We ran PBEsol on HSE06 geometries on Al on Zr's site next to Ge on Zr's site in monoclinic ZrO2 (P21/c) (charge 0, spin 1/2, about C1 symmetry, nucleus: Zr with 7 O at 2.03 to 2.29 Å, 2.21 Å from the atom with the most spin) (remark: a lower, rearranged state exists) and found that its ⁹¹Zr quadrupole coupling constant CQ is 31.0 MHz and its net unpaired spin inside the atomic Voronoi polyhedron is -0.007 electrons.

We ran DD-PBE0 on HSE06 geometries on Sr on Hf's site next to Ti on Hf's site in HfZrO4 (Pc) (polar orthorhombic phase, Hf and Zr in alternate (001) planes, charge -1, spin 1/2, about C1 symmetry, nucleus: Zr with 7 O at 2.02 to 2.30 Å, 3.97 Å from the atom with the most spin) (remark: this charge is never the stable one) and found that its ⁹¹Zr quadrupole coupling constant CQ is 22.5 MHz and its net unpaired spin inside the atomic Voronoi polyhedron is 0.009 electrons.

When a Zr–Zr defect pair (ZrAl–ZrAl) in corundum (Al2O3) (charge +1, spin 1/2, about D3 symmetry, nucleus: Zr with 6 O at 2.02 to 2.16 Å, part of the defect and with the most spin, mean of 2 alike) is calculated with PBEsol on HSE06 geometries (remark: not checked against measurements), the ⁹¹Zr quadrupole coupling constant CQ is -16.3 MHz.

When Zr on Hf's site next to interstitial N in monoclinic HfO2 (P21/c) (charge +2, spin 1/2, about C1 symmetry, nucleus: Zr with 7 O at 2.07 to 2.29 Å and 1 N at 2.40 Å, part of the defect, 2.4 Å from the atom with the most spin) is calculated with r2SCAN on HSE06 geometries, the ⁹¹Zr quadrupole coupling constant CQ is -17.7 MHz and the net unpaired spin inside the atomic Voronoi polyhedron is -0.008 electrons.

We ran DD-PBE0 on HSE06 geometries on F on O's site in ZrSiO4 (I41/amd) (charge 0, spin 1/2, about Cs symmetry, nucleus: Zr with 8 O at 2.12 to 2.31 Å, 3.63 Å from the atom with the most spin) (remark: not checked against measurements; this charge is never the stable one) and found that its ⁹¹Zr quadrupole coupling constant CQ is -22.9 MHz.

When Ge on Al's site next to Zr on Al's site in wurtzite AlN (P63mc) (charge -1, spin 1/2, about Cs symmetry, nucleus: Zr with 4 N at 2.01 to 2.28 Å and 1 Ge at 2.60 Å, part of the defect and with the most spin) is calculated with HSE06 (remark: not checked against measurements), the ⁹¹Zr quadrupole coupling constant CQ is 38.1 MHz and the EFG asymmetry parameter η is 0.20.